Computed values

- amorphous Ga2O3: r2SCAN on r2SCAN+rVV10 cells (remark: a learned potential made the glass) static dielectric constant 11.27, electronic dielectric constant 3.47